Computed values

Formula; Case; Theory; Cell volume per atom [Å3/atom]
GaSb; under uniaxial strain of +2% in the [001] direction; DFT-PBEsol; 28.8